beta-Ga2O3, S_O, minimum-energy configuration at every charge state | HSE06 (remark: not checked against measurements) | minimum eigenvalue of the elastic dipole tensor P(q = +2), electron chemical potential at the VBM (positive for a defect that expands the host) 3.1 eV | middle of the three eigenvalues of the elastic dipole P, charge state q = +2, Fermi level pinned at the VBM, P > 0 for expansion 16.0 eV | largest eigenvalue of the defect force-dipole tensor at charge +2, with the Fermi level at the valence band edge (positive when the defect expands the lattice) 21.0 eV
ordered Hf0.5Zr0.5O2 (Pc), Si_i, ordered phase of the alloy, lowest-energy point on the hopping path | HSE06 (remark: a rival form or path lies close; not checked against measurements) | minimum eigenvalue of the elastic dipole tensor P(q = +4), electron chemical potential at the VBM (positive for a defect that expands the host) 10.0 eV | middle of the three eigenvalues of the elastic dipole P, charge state q = +4, Fermi level pinned at the VBM, P > 0 for expansion 19.4 eV | largest eigenvalue of the defect force-dipole tensor at charge +4, with the Fermi level at the valence band edge (positive when the defect expands the lattice) 44.5 eV
diamond cubic Si (Fd-3m), interstitial F next to interstitial F, in its lowest form at each charge | HSE06 (remark: the pair may not be bound) | minimum eigenvalue of the elastic dipole tensor P(q = +2), electron chemical potential at the VBM (positive for a defect that expands the host) 8.8 eV | middle of the three eigenvalues of the elastic dipole P, charge state q = +2, Fermi level pinned at the VBM, P > 0 for expansion 16.1 eV | largest eigenvalue of the defect force-dipole tensor at charge +2, with the Fermi level at the valence band edge (positive when the defect expands the lattice) 23.0 eV
α-Al2O3 (R-3c), Si_Al-V_Al, minimum-energy configuration at every charge state | HSE06 (remark: the supercell may bias an open shell's anisotropy; not checked against measurements) | algebraically smallest eigenvalue of Pij, the elastic dipole tensor, in the 0 charge state (positive if the crystal expands) -4.2 eV | middle principal value of the elastic dipole tensor Pij at q = 0 (positive = expands the crystal) -1.8 eV | largest principal value of the elastic dipole tensor in charge state 0 (positive for lattice expansion) 4.9 eV
periclase (MgO), V_Mg-H_i, minimum-energy configuration at every charge state | HSE06 (remark: the supercell may bias an open shell's anisotropy; not checked against measurements) | minimum eigenvalue of the elastic dipole tensor P(q = +1), electron chemical potential at the VBM (positive for a defect that expands the host) 0.8 eV | middle of the three eigenvalues of the elastic dipole P, charge state q = +1, Fermi level pinned at the VBM, P > 0 for expansion 4.0 eV | largest eigenvalue of the defect force-dipole tensor at charge +1, with the Fermi level at the valence band edge (positive when the defect expands the lattice) 4.4 eV
zinc-blende AlAs (F-43m), O on As's site, in its lowest form at each charge | HSE06 (remark: not checked against measurements) | minimum eigenvalue of the elastic dipole tensor P(q = -1), electron chemical potential at the VBM (positive for a defect that expands the host) -18.3 eV | middle of the three eigenvalues of the elastic dipole P, charge state q = -1, Fermi level pinned at the VBM, P > 0 for expansion -15.4 eV | largest eigenvalue of the defect force-dipole tensor at charge -1, with the Fermi level at the valence band edge (positive when the defect expands the lattice) -2.5 eV
zinc-blende SiC, O_C-P_Si, minimum-energy configuration at every charge state | r2SCAN (remark: not checked against measurements) | minimum eigenvalue of the elastic dipole tensor P(q = +1), electron chemical potential at the VBM (positive for a defect that expands the host) -8.3 eV | middle of the three eigenvalues of the elastic dipole P, charge state q = +1, Fermi level pinned at the VBM, P > 0 for expansion -8.3 eV | largest eigenvalue of the defect force-dipole tensor at charge +1, with the Fermi level at the valence band edge (positive when the defect expands the lattice) 19.3 eV
α-quartz SiO2 (P3221), Ga_i, lowest-energy structure on the migration pathway | r2SCAN (remark: a rival form or path lies close; not checked against measurements) | minimum eigenvalue of the elastic dipole tensor P(q = +3), electron chemical potential at the VBM (positive for a defect that expands the host) -2.5 eV | middle of the three eigenvalues of the elastic dipole P, charge state q = +3, Fermi level pinned at the VBM, P > 0 for expansion -0.4 eV | largest eigenvalue of the defect force-dipole tensor at charge +3, with the Fermi level at the valence band edge (positive when the defect expands the lattice) 0.1 eV